## NbS2, sheet, two layers, parallel, S over a hollow
PBE+D3(BJ) results
density of states within about 0.2 eV of the Fermi energy: 0.849 states/eV per atom
interlayer binding energy of the bilayer: 0.527 J/m^2